Simulation summary

Q: What does DFT (LDA) give for AlIn2As3 (Cm)?
A: The density of states N(E) averaged over approximately EF ± 0.2 eV is 0.378 states/eV per atom.